First-principles data

At the DFT (r2SCAN) level, Cu6Pd5Pt (Cmmm) shows an imaginary part of the interband dielectric function at 3 eV of 9.8 and an imaginary part of the interband dielectric function at 5 eV of 5.5.